LDA run on Pb3SSeTe in P3m1 finished: computed highest occupied to lowest unoccupied eigenvalue gap = 0.192 eV, computed maximum gap around the Fermi energy = 0.242 eV
LDA run on PbCdSeTe in R3m, As substituting for Se, 1 in 7 finished: computed highest occupied to lowest unoccupied eigenvalue gap = 0.000 eV